Task: estimate the ωB97M-V/C-PCM//B3LYP-D4 with no outer waters and a literature proton hydration energy result for the solution-phase equilibrium [Ge(C<sub>3</sub>H<sub>2</sub>O<sub>4</sub>)(OH)<sub>3</sub>(H<sub>2</sub>O)]⁻ ⇄ [Ge(C<sub>3</sub>H<sub>2</sub>O<sub>4</sub>)(OH)<sub>4</sub>]²⁻ + H⁺ (solvent: water) (ligand, in any protonation state: malonate) (remark: the same calculation in ωB97M-V/SMD missed its lab check).
Answer: pKa at 25 °C 6.1